Calculated properties

Calculations on a Ga atom (bonded to 4 O; 3.30 Å from the defect) at an O vacancy (charge +2; the missing O was bonded to 1 In and 1 Ga; nearest metals In at 2.4 Å, Ga at 2.5 Å, In at 3.0 Å, Ga at 3.3 Å and Zn at 3.3 Å) in amorphous InGaZnO4 of low density (4.75 g/cm³) with HSE06 on r²SCAN geometries (remark: such values missed their lab check; a learned potential made the glass; includes a lasting rearrangement of the glass) yield a quadrupole coupling C_Q of ⁷¹Ga of 29.6 MHz.